DFT results

Q: What does strained cells' levels (r²SCAN, without spin-orbit coupling) give for InTiTaO6 (Pc)?
A: The valence-band deformation potential is 1.6 eV.

Q: What does strained cells' levels (r²SCAN, without spin-orbit coupling) give for Li6MgO4 (P42/nmc) (temperature: 300, bands: hse06, carriers: holes, doping: 19)?
A: The valence-band deformation potential is 2.9 eV.

Q: What does strained cells' levels (r²SCAN, without spin-orbit coupling) give for Ga2P4Zn (P21) (temperature: 300, bands: hse06, carriers: holes, doping: 19)?
A: The valence-band deformation potential is 2.0 eV.

Task: estimate the strained cells' levels (r²SCAN, without spin-orbit coupling) result for MoSSe (P63mc) (temperature: 300, bands: hse06, carriers: holes, doping: 19).
Answer: valence-band deformation potential 4.4 eV

Q: What does strained cells' levels (r²SCAN, without spin-orbit coupling) give for AsGa2InTe3 (Cm) (temperature: 300, bands: hse06, carriers: holes, doping: 19)?
A: The valence-band deformation potential is 2.3 eV.

Task: estimate the strained cells' levels (r²SCAN, without spin-orbit coupling) result for Rb2Ca2TeO6 (C2/m).
Answer: valence-band deformation potential 2.7 eV

Q: What does strained cells' levels (r²SCAN, without spin-orbit coupling) give for Be4O7W (F-43m)?
A: The valence-band deformation potential is 1.6 eV.

Q: What does strained cells' levels (r²SCAN, without spin-orbit coupling) give for NaS2Sc (R-3m) (temperature: 300, bands: hse06, carriers: holes, doping: 19)?
A: The valence-band deformation potential is 2.7 eV.

Q: What does strained cells' levels (r²SCAN, without spin-orbit coupling) give for AlCaHSi (P3m1) (temperature: 300, bands: hse06, carriers: holes, doping: 19)?
A: The valence-band deformation potential is 2.4 eV.

Task: estimate the strained cells' levels (r²SCAN, without spin-orbit coupling) result for BBe2CuS4 (I-42m) (temperature: 300, bands: hse06, carriers: holes, doping: 19).
Answer: valence-band deformation potential 2.0 eV

Q: What does strained cells' levels (r²SCAN, without spin-orbit coupling) give for 2H-LiNbS2 (P63/mmc) (temperature: 300, bands: hse06, carriers: holes, doping: 19)?
A: The valence-band deformation potential is 3.0 eV.

Q: What does strained cells' levels (r²SCAN, without spin-orbit coupling) give for gamma-N5P3 (Imm2)?
A: The valence-band deformation potential is 3.1 eV.